Computed values

At the SevenNet-l3i5 (machine-learned potential) level, Y2Ni4InSi3 (P-4m2) (remark: without LO-TO splitting) shows a highest zone-center phonon frequency of 373 cm⁻¹.

At the GGA-PBEsol level, tetragonal CeY2In3 (P4/mmm) (remark: without LO-TO splitting) shows a highest zone-center phonon frequency of 150 cm⁻¹.

According to PET-OMat-S (machine-learned potential), tetragonal Ti2MnRh2CoAl2 (P-4m2) (remark: without LO-TO splitting) has a highest zone-center phonon frequency of 375 cm⁻¹.

According to PET-OMat-S (machine-learned potential), tetragonal Cs2RbRuF6 (I4/m) (remark: without LO-TO splitting) has a highest zone-center phonon frequency of 511 cm⁻¹.

According to PET-OMAD-S (machine-learned potential), tetragonal ScAuPb5 (P4/mmm) (remark: without LO-TO splitting) has a highest zone-center phonon frequency of 103 cm⁻¹.

At the PET-OMAD-S (machine-learned potential) level, hexagonal Nb4Zn3 (P6/mmm) (remark: without LO-TO splitting) shows a highest zone-center phonon frequency of 293 cm⁻¹.

At the GGA-PBEsol level, rhombohedral Au2CuGe4 (R-3m) (remark: without LO-TO splitting) shows a highest zone-center phonon frequency of 227 cm⁻¹.

According to HSE, Zn3PdGa2Al3 (P-62m) (remark: without LO-TO splitting) has a highest zone-center phonon frequency of 271 cm⁻¹.

At the PET-OMat-S (machine-learned potential) level, Si2CAs4 (Aea2) (remark: without LO-TO splitting) shows a highest zone-center phonon frequency of 1066 cm⁻¹.

According to HSE12s, cubic Mg2NiAg (Fm-3m) (remark: without LO-TO splitting) has a highest zone-center phonon frequency of 272 cm⁻¹.

At the MACE-MPA-0 (machine-learned potential) level, hexagonal Zr3Co2Cu3 (P-62m) (remark: without LO-TO splitting) shows a highest zone-center phonon frequency of 201 cm⁻¹.

According to r²SCAN, Fe7Si (I4/mmm) (remark: doubtful; without LO-TO splitting) has a highest zone-center phonon frequency of 349 cm⁻¹.

According to GGA-PBEsol, tetragonal Sc3Ga2N5 (I-4m2) (remark: without LO-TO splitting) has a highest zone-center phonon frequency of 701 cm⁻¹.

According to GGA-PBEsol, monoclinic V10Os (C2/m) (remark: without LO-TO splitting) has a highest zone-center phonon frequency of 291 cm⁻¹.

At the GGA-PBEsol level, tetragonal CaAuZn3 (I4mm) (remark: without LO-TO splitting) shows a highest zone-center phonon frequency of 201 cm⁻¹.

At the GGA-PBEsol level, hexagonal Bi2CuAgO4 (P-6m2) (remark: without LO-TO splitting) shows a highest zone-center phonon frequency of 669 cm⁻¹.